formula, case, functional, remark, magnitude of the electrostatic potential step across a lone H-WSeTe layer on this lattice [V], "change in the electrostatic potential jump, upper minus lower vacuum [mV]", switchable 2D polarization (half the absolute change in out-of-plane dipole moment per unit area) [pC/m], interlayer binding energy (BE) for the stacking sequence AbA BaB [meV/Å^2], interlayer slip barrier from AbA BaB stacking [meV per unit cell], area-normalized sliding barrier from the AbA BaB state [meV/Å^2]
a bilayer of H-WSeTe (Se-W-Te from the bottom) sliding from AbA BaB to AbA CbC stacking, "sites lettered from the bottom, anions in capitals", r2SCAN+rVV10, not checked against measurements, 0.748, -42.7, 0.189, 22.54, 32.92, 3.252